Task: estimate the r²SCAN+rVV10 result for C38H16Cl8O4S4 (space group P-1, No. 2).
Answer: magnetisation μ0M 0.00 T

Q: What does r2SCAN give for Y3Sc (space group Imm2)?
A: The magnetisation μ0M is 0.25 T and the spin polarization at EF is 0.0 %.